First-principles data

NiPtTi2Ge2 (P-4m2, tetragonal) by SevenNet-l3i5+D3(BJ) (machine-learned potential) -> minimum optical phonon frequency ω_min at the Γ point (imaginary modes negative) 122.8 cm^-1
Co2Al5 (P63/mmc), -1.5% biaxial strain in the (0001) plane by PET-OMAD-S (machine-learned potential) -> strain energy E_s 4.893 meV/atom, half-trace of the in-plane stress tensor (compression negative) -4.003 GPa